Computed values

4H-SiC [P63mc], C on Si's site next to interstitial H, on the hexagonal site of Si, net spin 0 μB at charge +1 and 1 μB at charge 0, in a metastable form at charge +1 by HISS + one-dimensional multiphonon theory with HSE06 coupling (remark: other routes probably dominate; such values missed their lab check badly, and real capture can be far faster) => electron trapping cross-section at room temperature, direct multiphonon mechanism, trap charge +1 before capture 1e-22 cm², hole capture cross section by direct multiphonon emission at room temperature for the defect in charge state 0 1.7e-21 cm²
gallium nitride (GaN), V_N-Sc_Ga pair, net spin moment: 0 μB for charge +3, 1 μB for charge +2, metastable defect configuration for charge +3 by HISS + one-dimensional multiphonon theory with HSE06 coupling (remark: the pair isn't bound at some charges; the repulsion is overstated; such values missed their lab check badly, and real capture can be far faster) => hole capture cross section by direct multiphonon emission at room temperature for the defect in charge state +2 3.1e-19 cm²
monoclinic HfO2 [P21/c], interstitial N, net spin 0 μB at charge +1 and 1 μB at charge 0, in a metastable form at charge +1 by HSE06 + one-dimensional multiphonon theory (remark: a lower electronic state was found; one vibration describes it poorly; from an extrapolated curve; other routes probably dominate; such values missed their lab check badly, and real capture can be far faster) => electron trapping cross-section at room temperature, direct multiphonon mechanism, trap charge +1 before capture 1.3e-18 cm², electron trapping cross-section at 150 K, direct multiphonon mechanism, trap charge +1 before capture 2.4e-20 cm², electron trapping cross-section at 450 K, direct multiphonon mechanism, trap charge +1 before capture 8.5e-18 cm², electron capture coefficient Cn at room temperature by direct multiphonon capture, initial charge state +1 1.2e-11 cm³/s, thermal activation energy of σn near 300 K, electron capture at q = +1 0.14 eV
IGZO (InGaZnO4) [No. 10], point defect Ag_Ga, cation-ordered cell, M = 0 μB at charge 0, M = 1 μB at charge -1 by HISS + one-dimensional multiphonon theory with HSE06 coupling (remark: other routes probably dominate; such values missed their lab check badly, and real capture can be far faster) => hole capture cross section by direct multiphonon emission at room temperature for the defect in charge state -1 2.3e-18 cm²
diamond cubic Si [Fd-3m], interstitial Ge, net spin 0 μB at charge +2 and 1 μB at charge +1 by HISS + one-dimensional multiphonon theory with HSE06 coupling (remark: one charge is never the lowest (negative U); other routes probably dominate; such values missed their lab check badly, and real capture can be far faster) => hole capture cross section by direct multiphonon emission at room temperature for the defect in charge state +1 1.2e-21 cm²
beta-gallium(III) oxide, point defect C_i, net spin moment: 1 μB for charge +3, 0 μB for charge +2, metastable defect configuration for charge +2 by HSE06 + one-dimensional multiphonon theory (remark: one charge is never the lowest (negative U); a lower electronic state was found; one vibration describes it poorly; near or past the s-wave limit, so it only shows fast capture; such values missed their lab check badly, and real capture can be far faster) => electron trapping cross-section at room temperature, direct multiphonon mechanism, trap charge +3 before capture 1.1e-11 cm², electron trapping cross-section at 150 K, direct multiphonon mechanism, trap charge +3 before capture 2.3e-11 cm², electron trapping cross-section at 450 K, direct multiphonon mechanism, trap charge +3 before capture 6.3e-12 cm², electron capture coefficient Cn at room temperature by direct multiphonon capture, initial charge state +3 0.00024 cm³/s, thermal activation energy of σn near 300 K, electron capture at q = +3 -0.03 eV
beta-silicon nitride, point defect Si_N, 3-fold Si-coordinated N site, mean distance 1.74 Å, total magnetic moment 1 μB for q = 0 and 0 μB for q = -1, metastable configuration for q = 0 by HISS + one-dimensional multiphonon theory with HSE06 coupling (remark: one charge is never the lowest (negative U); from an extrapolated curve; other routes probably dominate; depends on where the coupling is taken; such values missed their lab check badly, and real capture can be far faster) => hole capture cross section by direct multiphonon emission at room temperature for the defect in charge state -1 2.7e-23 cm²
alpha-Al2O3 [R-3c], interstitial Co, net spin 1 μB at charge 0 and 0 μB at charge -1 by r²SCAN + one-dimensional multiphonon theory with HSE06 coupling (remark: one charge is never the lowest (negative U); a lower electronic state was found; depends on where the coupling is taken; such values missed their lab check badly, and real capture can be far faster) => electron trapping cross-section at room temperature, direct multiphonon mechanism, trap charge 0 before capture 2.2e-18 cm²